crystal & symmetry & theory & reflectance at a wavelength of 450 nm [%] & reflectance at a wavelength of 550 nm [%] & reflectance at a wavelength of 633 nm [%] & reflectance at a wavelength of 650 nm [%] \\
\hline
ScZr2Ni & Cmcm & r²SCAN & 56 & 61 & 59 & 60 \\
Ir$_5$Sc$_2$B$_2$P & P4/mbm, no. 127 & r²SCAN & 50 & 52 & 47 & 47 \\
CuBaAsF & P4/nmm, no. 129 & r²SCAN & 18 & 23 & 17 & 15 \\
Ti5WIr4 & P4/mmm & r²SCAN & 49 & 52 & 53 & 53 \\
SnAgEr & P6$_3$mc, no. 186 & r²SCAN & 48 & 56 & 58 & 57 \\
Sc$_2$Ba$_2$Sb$_2$As & I4/mmm, no. 139 & r²SCAN+rVV10 & 41 & 38 & 37 & 37 \\
TiBa$_2$Se$_3$S & Immm, no. 71 & r²SCAN+rVV10 & 28 & 37 & 40 & 41 \\
Au$_4$Mg$_5$ & P6$_3$/mcm, no. 193 & r²SCAN & 81 & 81 & 83 & 83 \\
Pd$_3$NaSi$_2$ & Imm2, no. 44 & r²SCAN & 43 & 48 & 54 & 55 \\
HfZrAu & P4/mmm & r²SCAN & 55 & 53 & 54 & 54 \\
Tb$_{4}$FeGa$_{12}$ & Im$\bar{3}$m & r²SCAN & 64 & 62 & 61 & 61 \\
ZrAgTlTeSeS & P2$_1$/m, no. 11 & r²SCAN+rVV10 & 38 & 42 & 39 & 38 \\
BiSnLa$_6$ & P4/mmm, no. 123 & r²SCAN & 45 & 55 & 64 & 63 \\
Nb$_2$Ba$_3$O$_7$ & I4/mmm, no. 139 & r²SCAN & 7 & 1 & 19 & 49 \\
RhSr$_2$N$_2$ & I4/mmm, no. 139 & r²SCAN & 47 & 34 & 31 & 30 \\
Ag$_5$Mg$_4$Sc & P4/mmm, no. 123 & r²SCAN & 69 & 63 & 65 & 67 \\